Computed values

PBEsol predicts that tetragonal Al-Ir-Zn compound AlIrZn2 (space group I-4m2) has a lowest zone-center optical phonon frequency (negative if imaginary) of 111.8 cm^-1, a ρab (phonon-limited, 300 K) of 24.21 μΩ cm, a c-axis electron-phonon resistivity at 300 K of 42.28 μΩ cm, an electron-phonon coupling constant λ of 0.500 and a mean free path of electrons at 300 K of 5.415 nm.
r2SCAN+D3(BJ)-ATM predicts that CaSiF6 (space group R-3) has a lowest zone-center optical phonon frequency (negative if imaginary) of 111.2 cm^-1, a mean high-frequency relative permittivity of 1.929, a mean long-wavelength refractive index of 1.389 and an optical birefringence (extraordinary minus ordinary) of 0.006.
MGGAC gives TaGe2 (space group Fddd) a density of states N(E) averaged over approximately EF ± 0.2 eV of 0.286 states/eV per atom.
HSE12s predicts that TaMo6 (space group R-3m) has a density of states N(E) averaged over approximately EF ± 0.2 eV of 0.348 states/eV per atom.
r2SCAN+SOC predicts that Sr2LaCu (space group P4mm) (remark: doubtful) has an average band velocity magnitude at EF of 2.320 10⁵ m/s.
r2SCAN gives Ga2AlSb3 (space group Cm) a formation enthalpy of -0.24 eV per atom.
r2SCAN gives monoclinic Ga2Al3O8 (gallium aluminum oxide) (space group C2/m) a lowest zone-center optical phonon frequency (negative if imaginary) of 162.2 cm^-1.
PBEsol gives tetragonal AgMg2AlS4 (silver magnesium aluminum sulfide) (space group I-42m) a cell volume per atom of 21.6 Å³ per atom.
PET-OMAD-S (machine-learned potential) predicts that cubic Ti-Au-Al compound TiAuAl (space group F-43m) has a bulk modulus of 134 GPa.
HSE06 gives tetragonal NbTiSi (niobium titanium silicide) (space group I4/mmm) an elastic constant C33 of 368.4 GPa, an elastic constant C44 of 102.3 GPa, a Poisson's ratio (Hill) of 0.273, a longitudinal acoustic velocity (polycrystalline average) of 7.166 km/s, an isotropic aggregate VS of 4.005 km/s and a Debye characteristic temperature from elastic data of 531.2 K.
r2SCAN+D3(BJ) predicts that tetragonal ordered Na0.5Li0.5ScTe2 (space group I-4) has an electron effective mass m* of 1.59 mₑ.
r2SCAN+D3(BJ) predicts that monoclinic BaBi2O4 (barium bismuth oxide) (space group C2/m) (+2.4% biaxial strain in the (100) plane) has a unit cell dimension a of 19.45 Å, a lattice parameter b of 4.535 Å, a c-axis length of 6.299 Å, a volumetric mass density of 7.412 g cm⁻³, an average nearest-neighbor distance ⟨dNN⟩ of 2.143 Å and a min. Ba–1NN distance of 2.654 Å.
PET-MAD-S 1.6 (machine-learned potential) predicts that orthorhombic Fr2CdTe2 (francium cadmium telluride) (space group Ibam) has a polycrystalline shear modulus in the Voigt-Reuss-Hill approximation of 7.55 GPa, an aggregate Young's modulus Y (VRH) of 19.17 GPa, a Poisson's ratio (Hill) of 0.270, a longitudinal acoustic velocity (polycrystalline average) of 2.064 km/s, an isotropic aggregate VS of 1.158 km/s and a Debye characteristic temperature from elastic data of 105.5 K.
BLYP gives CoAgTe4 (space group P2/m) (at 1 GPa) (remark: without LO-TO splitting) a highest-frequency Γ mode without LO–TO splitting of 227 cm^-1.
rSCAN gives rhombohedral Al2YCNO (space group R-3m) (on the lattice of ScAl2CNO) a calculated E_gap of 0.30 eV.
HSE06 gives Sr2Li3Al4Si (space group P-4m2) a density of states N(E) averaged over approximately EF ± 0.2 eV of 0.337 states/eV per atom.